DFT results

When Ca2SnBi5 (Cmmm) is calculated with r2SCAN+rVV10, the energy of formation is -0.41 eV/atom. We ran r2SCAN+rVV10 on Ba1 Ga1 O1 Sr2 (P4/mmm, no. 123) and found that its energy of formation is -1.37 eV/atom.